DFT results

[r2SCAN+rVV10] a-Al2O3 (7.2 OH/nm²), Zn atom (in C2H5Zn; bonded to C, and to 2 O of the surface) of the adsorbed product of the step O-H* + ZnEt2 → O-ZnEt* + C2H6, adsorption density 0.90 nm⁻² (remark: one small patch, and a learned potential made the glass; the surface is metastable, as it has a lower form; the product may have lower forms): bond length Zn-C = 1.93 Å, shortest bond length Zn-O (to the surface) = 1.93 Å, longest bond length Zn-O (to the surface) = 1.98 Å, height above the adsorbate-free surface's top heavy atom = -0.3 Å